Calculated properties

Crystal & Symmetry & Case & Theory & Remark & Result \\
\hline
InGaP2 & Cm & neutral Ga vacancy (site 1 of 3), 36-atom cell & LDA & doubtful & net μ$_{spin}$ per cell 0.001 Bohr magnetons; maximum spin magnetic moment on a single atom 0.000 Bohr magnetons \\
Li2NbBiO6 & R3 & Sn substituting for Bi, 1 in 4 & r²SCAN & doubtful & net μ$_{spin}$ per cell 1 Bohr magnetons \\
LiOH & P4/nmm & neutral Li vacancy, 48-atom cell & r2SCAN+D4 & - & net μ$_{spin}$ per cell 1 Bohr magnetons; maximum spin magnetic moment on a single atom 0.072 Bohr magnetons \\
Cs$_3$La$_3$Si$_2$I$_4$ & No. 9 & Ba$_{La}$ defect (site 1 of 3), site fraction 1/6 & PBE & - & net μ$_{spin}$ per cell 1 Bohr magnetons; maximum spin magnetic moment on a single atom 0.147 Bohr magnetons \\
rutile-type SiO$_2$ & - & N$_{O}$ defect, site fraction 1/16 & PBE & - & net μ$_{spin}$ per cell 1 Bohr magnetons; maximum spin magnetic moment on a single atom 0.881 Bohr magnetons \\
TiO2-II & Pbcn & P substituting for O, 1 in 16 & r²SCAN & - & net μ$_{spin}$ per cell 1 Bohr magnetons; maximum spin magnetic moment on a single atom 0.265 Bohr magnetons \\
spinel Sn3N4 & Fd-3m & neutral Sn vacancy (6-fold site), 28-atom cell & WC & - & net μ$_{spin}$ per cell 4 Bohr magnetons; maximum spin magnetic moment on a single atom 0.676 Bohr magnetons \\
cubic perovskite SrTiO$_3$ & - & V$_{Sr}^{0}$ defect, 40-atom simulation cell & MS2 & doubtful & net μ$_{spin}$ per cell 0.203 Bohr magnetons; maximum spin magnetic moment on a single atom 0.009 Bohr magnetons \\
lead zirconium titanium oxide (Pb$_2$ZrTiO$_6$) & No. 99 & In$_{Pb}$ defect, site fraction 1/6 & r²SCAN & - & net μ$_{spin}$ per cell 1 Bohr magnetons \\
Sc2GaAlN4 & I-4 & Pb substituting for Sc (site 2 of 2), 25% Pb & PBEsol & doubtful & net μ$_{spin}$ per cell 0.175 Bohr magnetons; maximum spin magnetic moment on a single atom 0.027 Bohr magnetons \\
indium gallium aluminum arsenide (InGa$_2$Al$_2$As$_5$) & No. 160 & Ge$_{As}$ defect (next to 4 Al), 20% Ge doping & PBEsol+D3(BJ) & doubtful & net μ$_{spin}$ per cell 0.183 Bohr magnetons; maximum spin magnetic moment on a single atom 0.099 Bohr magnetons \\
SnGe$_3$O$_8$ & No. 71 & V$_{Ge}^{0}$ defect (site 2 of 2), 36-atom simulation cell & LDA & doubtful: the moment doesn't fit the electron count, so bands are partly filled on this k-mesh & net μ$_{spin}$ per cell 3.894 Bohr magnetons; maximum spin magnetic moment on a single atom 0.526 Bohr magnetons \\